DFT results

When CsScGeBr3Cl3 [P1] is calculated with r2SCAN meta-GGA, the mass per unit volume is 3.028 g/cm3, the avg. NN distance rNN is 2.671 Å, the unit cell dimension a is 6.889 Å, the unit-cell parameter b is 6.900 Å, the c lattice constant is 7.923 Å and the ⟨dNN⟩ (Cs site, 6-fold coordination) is 3.570 Å.